DFT results

Task: estimate the r²SCAN result for orthorhombic CaBi3O7 (#62).
Answer: current spin polarization (I_maj − I_min)/(I_maj + I_min) 0.00 %, ωp,min over all directions 0.26 eV, largest principal value of the plasma frequency tensor 2.22 eV, ρλ figure of merit 52.1 10⁻¹⁶ Ω m², ρλ figure of merit along the optimum axis 24.4 10⁻¹⁶ Ω m² and rms group velocity of electrons at the Fermi energy 2.32 10⁵ m/s